First-principles data

Compound & Symmetry & System & Theory & Remark & Result & measured \\
\hline
Mg2Ag6Ga3(001) slab & #2 & - & DFT (r2SCAN) & - & work function 4.34 eV & - \\
Ni13Pt2 & #2 & - & DFT (r2SCAN) & - & compression modulus 203 GPa & - \\
Ni2ZnSi & #225 & - & DFT (r2SCAN) & - & formation enthalpy -0.37 eV/atom & - \\
Ca23Hf4MoO32 & #65 & - & DFT (r2SCAN) & - & compression modulus 111 GPa & - \\
CaYSi2 & #51 & - & DFT (r2SCAN) & - & modulus of elasticity in shear 57 GPa; Young's modulus of elasticity 135 GPa & - \\
γ-zirconium monohydride(201) slab & - & - & DFT (r2SCAN) & - & work function 3.47 eV & - \\
KNaTiO3 & #63 & - & DFT (r2SCAN) & - & electron polaron level below the CBM 1.74 eV; E_ST (electron) 0.67 eV; small electron polaron binding energy on a metal or metalloid site 0.67 eV & - \\
Pt8Te & I4/mmm & (112) surface & BEEF-vdW, on RPBE's structures & - & BEEF-vdW hydrogen adsorption energy E_ads -0.36 eV; BEEF-vdW sulfur adsorption energy E_ads -1.37 eV; ΔE_H* − ΔE_S* from BEEF-vdW 1.00 eV & - \\
Sb2SiTe4 & R-3m & - & DFT (r2SCAN) & - & total magnetic moment per atom 0.00 μB per atom & - \\
TiWTc2 & Fm-3m & (110) surface & DFT (r2SCAN) & - & work function 4.68 eV & - \\
ZrPdSn & Pnma & (100) surface & DFT (r2SCAN) & perhaps lowered by a distortion & surface energy γ 1.57 J m-2 & - \\
TiGe & Pnma & - & DFT (r2SCAN) & - & mass per unit volume 6.28 g/cm3; cohesive energy of the solid 4.91 eV/atom; total DOS at the Fermi energy 0.218 per eV per atom & TiGe (orthorhombic, Pmm2): density 5.86 g/cm³ \\
BaOsGa3 & Pm-3m & - & DFT (r2SCAN) & - & mass per unit volume 7.81 g/cm3; energy relative to the most stable decomposition products -41 meV/atom; cohesive energy of the solid 4.19 eV/atom; total DOS at the Fermi energy 0.37 per eV per atom & - \\
Mg2AsN3 & #36 & - & derived from a search for surface states (r2SCAN) & may differ on a face or cut of like energy & semilocal E_g(surface)/E_g(bulk) 87 % & - \\
iron phosphate-II(112) slab & - & - & DFT (r2SCAN) & - & ionization energy 7.70 eV & - \\
Ba2Ni3 & P-3m1 & - & r2SCAN+rVV10 & - & γ (most stable face and termination) 0.34 J m-2; Φ (lowest-energy face, lowest-energy termination) 2.80 eV & - \\
Zr3AlN & #63 & - & r2SCAN, at 300 K with vibrations & - & r2SCAN volume at room temperature including vibrational effects 17.63 Å³/atom & - \\
scheelite-type calcium selenate & - & - & hybrid DFT (HSE06) & - & calculated E_g^dir 5.39 eV & - \\
PaRu2Al & #123 & temperature: 1600 & PET-MAD & - & spread in axial thermal expansivity (largest minus smallest) from 300 to 1600 K, by molecular dynamics with a foundation-model potential 6.4 ×10⁻⁶ K⁻¹ & - \\
MgCdSe2(102) slab & #122 & - & r2SCAN+rVV10 & - & surface energy γ 0.56 J m-2 & - \\
Mo2GaC MAX phase & #194 & Fe_i & DFT (r2SCAN) & - & relaxation volume Ω_rel of an interstitial iron atom 8.9 Å^3; total magnetic moment of the cell with one extra Fe atom relative to the pristine cell 2.15 μ_B & - \\
ZnInPS & #160 & - & DFT (r2SCAN) & - & formation enthalpy -0.61 eV/atom & - \\
CuCdAlTe3 & #8 & - & hybrid DFT (HSE06) & - & calculated band-gap energy 1.51 eV & - \\
Y5MgAl3 & #193 & - & DFT (r2SCAN) & - & mass per unit volume 3.94 g/cm3; energy relative to the most stable decomposition products 29 meV/atom; cohesive energy of the solid 4.01 eV/atom; total DOS at the Fermi energy 0.80 per eV per atom & - \\
Ag2SnTe3(011) slab & #44 & - & r2SCAN+rVV10 & - & surface energy γ 0.35 J m-2 & - \\
HfCrAl6 & #123 & - & DFT (r2SCAN) & - & mass per unit volume 5.13 g/cm3; energy relative to the most stable decomposition products 19 meV/atom; cohesive energy of the solid 4.23 eV/atom; total DOS at the Fermi energy 0.32 per eV per atom & - \\
BaNi4O8 & #2 & - & r2SCAN+U & - & calculated E_g^dir 0.73 eV; calculated E_g^SOC 0.34 eV & - \\
Ti4GeSi7C & #24 & spin-unpolarized & DFT (r2SCAN) & - & formation enthalpy -0.29 eV/atom & - \\
Ce2Nd2O7 & #63 & - & DFT (r2SCAN) & - & volume per atom 15.2 Å³/atom & - \\
K3I2Br & #164 & - & r2SCAN+rVV10 & - & modulus of elasticity in shear 8 GPa; Young's modulus of elasticity 20 GPa & - \\
KCuPdSe5 & #11 & - & the study of doping limits (r2SCAN+rVV10, against HSE06's band edges) & - & CBM energy minus n-type Fermi-level pinning energy 0.65 eV; p-type pinning energy relative to the VBM 0.25 eV & - \\
In2(CN2)3 & #167 & - & DFT (r2SCAN) & - & electronic part of the relative permittivity at the r²SCAN level 3.82 & - \\